HISS run on Ag1 Cu4 Ni1 in P-3m1 finished: calculated bandgap energy = 0.00 eV